First-principles data

[r²SCAN+U] F8Na3Pu2 (Cmmm, No. 65): Fermi-level density of states = 0.41 per eV per atom